First-principles data

| compound | symmetry | case | theory | remark | result |
|---|---|---|---|---|---|
| Ca4Nb2O9 | P2_1/c | Ca interstitial, under the most favorable growth conditions for the defect | r²SCAN with HSE06 band edges | further charges may be stable | formation energy E_f of the defect with charge +1 for a Fermi level at the top of the valence band 0.39 eV |
| bismuth vanadate (BiVO4) | Pbcn | Sn-for-Bi substitution, under the most favorable growth conditions for the defect | r²SCAN with HSE06 band edges | - | formation energy E_f of the defect with charge +1 for a Fermi level at the top of the valence band -0.88 eV; formation energy E_f of the defect with charge 0 for a Fermi level at the top of the valence band 1.79 eV |
| zeta-niobium pentoxide | - | Nb interstitial, under the most favorable growth conditions for the defect | r²SCAN with HSE06 band edges | further charges may be stable | formation energy E_f of the defect with charge +5 for a Fermi level at the top of the valence band -15.00 eV; formation energy E_f of the defect with charge +4 for a Fermi level at the top of the valence band -11.75 eV; formation energy E_f of the defect with charge +3 for a Fermi level at the top of the valence band -8.44 eV; formation energy E_f of the defect with charge +2 for a Fermi level at the top of the valence band -5.08 eV; formation energy E_f of the defect with charge +1 for a Fermi level at the top of the valence band -1.64 eV |
| HgZn2Te3 | Cc | Zn interstitial, under the most favorable growth conditions for the defect | r²SCAN+rVV10 with HSE06 band edges | further charges may be stable | formation energy E_f of the defect with charge +1 for a Fermi level at the top of the valence band 1.42 eV; formation energy E_f of the defect with charge 0 for a Fermi level at the top of the valence band 2.07 eV |
| scheelite-type dysprosium niobate | - | W-for-Nb substitution, under the most favorable growth conditions for the defect | r²SCAN with HSE06 band edges | - | formation energy E_f of the defect with charge +1 for a Fermi level at the top of the valence band -3.68 eV; formation energy E_f of the defect with charge 0 for a Fermi level at the top of the valence band 0.51 eV; formation energy E_f of the defect with charge -1 for a Fermi level at the top of the valence band 5.59 eV |
| wurtzite zinc oxide | - | In-for-Zn substitution, under the most favorable growth conditions for the defect | r²SCAN with HSE06 band edges | further charges may be stable | formation energy E_f of the defect with charge 0 for a Fermi level at the top of the valence band 0.51 eV |
| Zn2Te3O8 | C2/c | C on O's site, site 8f at 0.24 0.52 0.46, in the growth that favours it most | r²SCAN with HSE06 band edges | - | formation energy E_f of the defect with charge +4 for a Fermi level at the top of the valence band -2.51 eV; formation energy E_f of the defect with charge +3 for a Fermi level at the top of the valence band -0.36 eV |
| Cd5TeS4 | I-4m2 | interstitial S, in the growth that favours it most | r²SCAN+rVV10 with HSE06 band edges | further charges may be stable | formation energy E_f of the defect with charge +2 for a Fermi level at the top of the valence band 1.17 eV |
| Al4B6O15 | R3 | B interstitial, under the most favorable growth conditions for the defect | r²SCAN with HSE06 band edges | further charges may be stable | formation energy E_f of the defect with charge +3 for a Fermi level at the top of the valence band -5.67 eV; formation energy E_f of the defect with charge +1 for a Fermi level at the top of the valence band -0.16 eV |
| Aurivillius-phase Bi2W2O9 | Pbcn | Co-for-W substitution, under the most favorable growth conditions for the defect | r²SCAN with HSE06 band edges | further charges may be stable | formation energy E_f of the defect with charge -4 for a Fermi level at the top of the valence band 11.11 eV |
| FeSi4As4 | P1 | Sn on As's site, site 1a at 0.33 0.23 0.77, in the growth that favours it most | r²SCAN with HSE06 band edges | - | formation energy E_f of the defect with charge +1 for a Fermi level at the top of the valence band 0.90 eV |
| Sr2CrN3 | P-1 | O on N's site, site 2i at 0.4 0.84 0.91, in the growth that favours it most | r²SCAN with HSE06 band edges | further charges may be stable | formation energy E_f of the defect with charge +1 for a Fermi level at the top of the valence band -0.32 eV; formation energy E_f of the defect with charge 0 for a Fermi level at the top of the valence band 0.75 eV |
| orthorhombic barium orthosilicate | Pnma | N-for-O substitution, Wyckoff 4c, x = 0.49, y = 0.25, z = 0.58, in the chemical potential limit that most favors the defect | r²SCAN with HSE06 band edges | - | formation energy E_f of the defect with charge +3 for a Fermi level at the top of the valence band -1.49 eV; formation energy E_f of the defect with charge +2 for a Fermi level at the top of the valence band -1.53 eV; formation energy E_f of the defect with charge +1 for a Fermi level at the top of the valence band 0.04 eV |
| SrZnAsF | P4/nmm | O-for-F substitution, under the most favorable growth conditions for the defect | r²SCAN with HSE06 band edges | - | formation energy E_f of the defect with charge 0 for a Fermi level at the top of the valence band 0.58 eV |
| Ba3ZnON2 | P4/mmm | Pm-for-Ba substitution, 2h site at (0.5, 0.5, 0.28), under the most favorable growth conditions for the defect | r²SCAN with HSE06 band edges | further charges may be stable | formation energy E_f of the defect with charge +1 for a Fermi level at the top of the valence band -0.40 eV; formation energy E_f of the defect with charge 0 for a Fermi level at the top of the valence band 0.89 eV |
| BaTe4O9 | C2/c | vanadium-for-Te substitution, 8f site at (0.11, 0.17, 0.28), most favorable growth conditions for the defect | r²SCAN with HSE06 band edges | - | formation energy E_f of the defect with charge +1 for a Fermi level at the top of the valence band -0.89 eV; formation energy E_f of the defect with charge 0 for a Fermi level at the top of the valence band 1.57 eV; formation energy E_f of the defect with charge -1 for a Fermi level at the top of the valence band 4.27 eV; formation energy E_f of the defect with charge -2 for a Fermi level at the top of the valence band 6.97 eV; formation energy E_f of the defect with charge -3 for a Fermi level at the top of the valence band 10.78 eV |
| calcium metavanadate (CaV2O6) | C2/m | La-for-Ca substitution, under the most favorable growth conditions for the defect | r²SCAN with HSE06 band edges | further charges may be stable | formation energy E_f of the defect with charge +1 for a Fermi level at the top of the valence band -2.36 eV; formation energy E_f of the defect with charge 0 for a Fermi level at the top of the valence band 1.18 eV |
| vanadium pentoxide (V2O5) | Pnma | Mo-for-vanadium substitution, 4c site at fractional coordinates (0.37, 0.25, 0.02), chemical potentials from the compound's predicted decomposition products | r²SCAN+rVV10 with HSE06 band edges | - | formation energy E_f of the defect with charge +1 for a Fermi level at the top of the valence band -2.21 eV; formation energy E_f of the defect with charge 0 for a Fermi level at the top of the valence band 0.51 eV; formation energy E_f of the defect with charge -1 for a Fermi level at the top of the valence band 4.91 eV |
| MgHf2O5 | Cmcm | Al on Hf's site, in the growth that favours it most | r²SCAN with HSE06 band edges | further charges may be stable | formation energy E_f of the defect with charge +1 for a Fermi level at the top of the valence band 0.86 eV; formation energy E_f of the defect with charge 0 for a Fermi level at the top of the valence band 2.42 eV; formation energy E_f of the defect with charge -1 for a Fermi level at the top of the valence band 3.81 eV |
| scheelite-type barium molybdate | I4_1/a | La-for-Ba substitution, under the most favorable growth conditions for the defect | r²SCAN with HSE06 band edges | further charges may be stable | formation energy E_f of the defect with charge +1 for a Fermi level at the top of the valence band -3.88 eV; formation energy E_f of the defect with charge 0 for a Fermi level at the top of the valence band 0.33 eV |
| Ge2TeSe | R3m | interstitial Te, in the growth that favours it most | r²SCAN+rVV10 with HSE06 band edges | further charges may be stable | formation energy E_f of the defect with charge 0 for a Fermi level at the top of the valence band 0.85 eV; formation energy E_f of the defect with charge -1 for a Fermi level at the top of the valence band 0.86 eV; formation energy E_f of the defect with charge -2 for a Fermi level at the top of the valence band 0.91 eV |
| BaIn2O4 | P2_1/m | Ba interstitial, under the most favorable growth conditions for the defect | r²SCAN with HSE06 band edges | further charges may be stable | formation energy E_f of the defect with charge +2 for a Fermi level at the top of the valence band -3.20 eV; formation energy E_f of the defect with charge +1 for a Fermi level at the top of the valence band 0.38 eV; formation energy E_f of the defect with charge 0 for a Fermi level at the top of the valence band 4.06 eV |
| Li4TaNb3O12 | R3 | Ti-for-Nb substitution, 3a position (0, 0, 0.86), optimal growth conditions for forming this defect | r²SCAN with HSE06 band edges | - | formation energy E_f of the defect with charge +3 for a Fermi level at the top of the valence band -1.93 eV; formation energy E_f of the defect with charge +2 for a Fermi level at the top of the valence band -0.86 eV; formation energy E_f of the defect with charge 0 for a Fermi level at the top of the valence band 1.99 eV; formation energy E_f of the defect with charge -1 for a Fermi level at the top of the valence band 3.02 eV |
| tetragonal magnesium fluoride | - | Sc-for-Mg substitution, under the most favorable growth conditions for the defect | r²SCAN with HSE06 band edges | - | formation energy E_f of the defect with charge 0 for a Fermi level at the top of the valence band 1.09 eV |
| YZn3N3 | P6_3/mmc | O-for-N substitution, Wyckoff position 4f (1/3, 2/3, 0.08), in equilibrium with the host's decomposition products | r²SCAN with HSE06 band edges | - | formation energy E_f of the defect with charge +1 for a Fermi level at the top of the valence band -0.22 eV |
| TiSi2O6 | C2/c | Nb-for-Ti substitution, under the most favorable growth conditions for the defect | r²SCAN with HSE06 band edges | - | formation energy E_f of the defect with charge +1 for a Fermi level at the top of the valence band -3.48 eV; formation energy E_f of the defect with charge 0 for a Fermi level at the top of the valence band 0.91 eV |
| tungsten trioxide (WO3) | P-42_1m | Sb-for-W substitution, under the most favorable growth conditions for the defect | r²SCAN with HSE06 band edges | The perfect crystal gains by a distortion that a defect or a carrier set off in another calculation, so it is probably unstable at 0 K, and these numbers are for the undistorted form | formation energy E_f of the defect with charge 0 for a Fermi level at the top of the valence band 2.10 eV; formation energy E_f of the defect with charge -1 for a Fermi level at the top of the valence band 2.80 eV |
| Sr5Ge2N6 | C2/c | interstitial N, in equilibrium with the phases into which the crystal would decompose | r²SCAN with HSE06 band edges | further charges may be stable | formation energy E_f of the defect with charge +3 for a Fermi level at the top of the valence band -0.48 eV; formation energy E_f of the defect with charge +2 for a Fermi level at the top of the valence band 0.01 eV |
| LaMg2NbN4 | Pmn2_1 | Nb on the Mg site, under the most favorable growth conditions for the defect | r²SCAN with HSE06 band edges | - | formation energy E_f of the defect with charge +3 for a Fermi level at the top of the valence band -4.68 eV; formation energy E_f of the defect with charge +2 for a Fermi level at the top of the valence band -2.32 eV; formation energy E_f of the defect with charge +1 for a Fermi level at the top of the valence band 0.21 eV; formation energy E_f of the defect with charge 0 for a Fermi level at the top of the valence band 3.18 eV; formation energy E_f of the defect with charge -1 for a Fermi level at the top of the valence band 6.45 eV; formation energy E_f of the defect with charge -2 for a Fermi level at the top of the valence band 9.99 eV |
| BiSnSbO6 | P312 | Sn on the Sb site, under the most favorable growth conditions for the defect | r²SCAN with HSE06 band edges | - | formation energy E_f of the defect with charge 0 for a Fermi level at the top of the valence band 1.83 eV; formation energy E_f of the defect with charge -1 for a Fermi level at the top of the valence band 1.85 eV |
| Ba2Ga6O11 | Pnnm | Ba interstitial, under the most favorable growth conditions for the defect | r²SCAN with HSE06 band edges | further charges may be stable | formation energy E_f of the defect with charge +2 for a Fermi level at the top of the valence band -3.32 eV |
| BaGeTeO6 | P-6c2 | Te on the Ge site, under the most favorable growth conditions for the defect | r²SCAN with HSE06 band edges | further charges may be stable | formation energy E_f of the defect with charge +2 for a Fermi level at the top of the valence band -4.35 eV; formation energy E_f of the defect with charge +1 for a Fermi level at the top of the valence band -1.30 eV; formation energy E_f of the defect with charge 0 for a Fermi level at the top of the valence band 1.71 eV |